DFT results

Compound, Space group, Theory, D(E_F) [per eV per atom]
Ni3Fe4V, Immm, r²SCAN, 0.48
IrBa2O4, I4/mmm, r²SCAN, 0.38
HfIrAl, P-62m, r²SCAN, 0.44
FeMnTa, Imma, r²SCAN, 0.51
Pd4Ni3Co, C2/m, r²SCAN, 1.05
Sn2GaMnS5, Cmc21, r2SCAN+rVV10, 0.058
Al3Au5Y2, Cmc21, r²SCAN, 0.41
Y2Zn4Al3, Cmce, r²SCAN, 0.47